Computed values

| Crystal | Space group | Method | Average nearest-neighbor distance at the 3-coordinate Pt site [Å] |
|---|---|---|---|
| Pt2ZrGeN4 | Cm, monoclinic | PBEsol | 2.079 |